With r2SCAN, we obtain for carbon substituting for silicon (CSi) in β-trisilicon tetranitride (q = -2) (remark: such values missed their lab check; the frozen core may make Si's shifts 10 to 20% too large) an initial-state Si 2p binding-energy shift from the perfect crystal (one atom 1.9 Å from the defect's centre) of -1.70 eV, an initial-state Si 2p binding-energy shift from the perfect crystal (one atom 2.5 Å from the defect's centre) of -1.13 eV, an initial-state Si 2p binding-energy shift from the perfect crystal (one atom 2.6 Å from the defect's centre) of -0.86 eV, an initial-state Si 2p binding-energy shift from the perfect crystal (one atom 2.9 Å from the defect's centre) of -0.76 eV, an initial-state Si 2p binding-energy shift from the perfect crystal (one atom 3.1 Å from the defect's centre, the lower in value of 2 sorts there) of -1.10 eV and an initial-state Si 2p binding-energy shift from the perfect crystal (one atom 3.1 Å from the defect's centre, the higher in value of 2 sorts there) of -0.69 eV.
With r2SCAN, we obtain for the sulfur–boron complex (SSi–BSi) in diamond cubic elemental silicon [Fd-3m, #227] (q = +1) (remark: such values missed their lab check; one k-point can split like atoms by about 0.3 eV; the frozen core may make Si's shifts 10 to 20% too large) an initial-state Si 2p binding-energy shift from the perfect crystal (mean over 3 atoms 2.7 Å from the defect's centre) of 0.21 eV, an initial-state Si 2p binding-energy shift from the perfect crystal (mean over 3 atoms 3.1 Å from the defect's centre) of 1.21 eV, an initial-state Si 2p binding-energy shift from the perfect crystal (mean over 2 atoms 3.9 Å from the defect's centre) of 0.25 eV, an initial-state Si 2p binding-energy shift from the perfect crystal (mean over 5 atoms 4.0 Å from the defect's centre) of 0.38 eV, an initial-state Si 2p binding-energy shift from the perfect crystal (mean over 3 atoms 4.7 Å from the defect's centre) of 0.19 eV and an initial-state Si 2p binding-energy shift from the perfect crystal (mean over 3 atoms 5.1 Å from the defect's centre) of 0.32 eV.
Calculations on the vacancy–boron complex (VC–BC) in 4H-carborundum (4H polytype, +1 charge state, C site with 4 Si neighbors at 1.89 Å) with r2SCAN (remark: such values missed their lab check; the frozen core may make Si's shifts 10 to 20% too large) yield an initial-state Si 2p binding-energy shift from the perfect crystal (one atom 1.2 Å from the defect's centre) of 0.27 eV, an initial-state Si 2p binding-energy shift from the perfect crystal (mean over 2 atoms 2.5 Å from the defect's centre, the 3rd highest in value of 3 sorts there) of -0.32 eV, an initial-state Si 2p binding-energy shift from the perfect crystal (one atom 2.5 Å from the defect's centre, the 2nd highest in value of 3 sorts there) of 1.01 eV, an initial-state Si 2p binding-energy shift from the perfect crystal (one atom 2.5 Å from the defect's centre, the highest in value of 3 sorts there) of 1.12 eV, an initial-state Si 2p binding-energy shift from the perfect crystal (one atom 3.3 Å from the defect's centre, the lower in value of 2 sorts there) of -0.16 eV and an initial-state Si 2p binding-energy shift from the perfect crystal (one atom 3.3 Å from the defect's centre, the higher in value of 2 sorts there) of 0.95 eV.
Calculations on the germanium–gallium complex (GeSi–GaSi) in α-quartz silicon(IV) oxide (q = -1) with r2SCAN (remark: such values missed their lab check) yield an initial-state Si 2p binding-energy shift from the perfect crystal (one atom 4.1 Å from the defect's centre) of -1.28 eV, an initial-state O 1s binding-energy shift from the perfect crystal (one atom 4.4 Å from the defect's centre) of -0.85 eV and an initial-state Si 2p binding-energy shift from the perfect crystal (one atom 4.5 Å from the defect's centre) of -0.70 eV.
Calculations on the fluorine–tin complex (F$_{\mathrm{i}}$–Sn$_{\mathrm{Ge}}$) in zinc-blende SiGe [F-43m, #216] (ordered alloy, charge state +1) with r2SCAN (remark: such values missed their lab check; one k-point can split like atoms by about 0.3 eV; the frozen core may make Si's shifts 10 to 20% too large) yield an initial-state Si 2p binding-energy shift from the perfect crystal (one atom 4.5 Å from the defect's centre) of 0.30 eV and an initial-state Si 2p binding-energy shift from the perfect crystal (one atom 4.9 Å from the defect's centre) of 0.27 eV.
With r2SCAN, we obtain for the vacancy–fluorine complex (VSi–FO) in disilicon dinitride oxide (Si$_{2}$N$_{2}$O) [Cmc2$_{1}$, #36] (q = -3) (remark: such values missed their lab check; the frozen core may make Si's shifts 10 to 20% too large) an initial-state Si 2p binding-energy shift from the perfect crystal (one atom 2.4 Å from the defect's centre) of -1.30 eV, an initial-state Si 2p binding-energy shift from the perfect crystal (one atom 3.0 Å from the defect's centre) of -2.89 eV, an initial-state Si 2p binding-energy shift from the perfect crystal (one atom 3.2 Å from the defect's centre) of -2.87 eV, an initial-state Si 2p binding-energy shift from the perfect crystal (mean over 2 atoms 3.3 Å from the defect's centre) of -2.88 eV, an initial-state Si 2p binding-energy shift from the perfect crystal (one atom 3.4 Å from the defect's centre) of -2.90 eV and an initial-state Si 2p binding-energy shift from the perfect crystal (one atom 3.6 Å from the defect's centre) of -2.82 eV.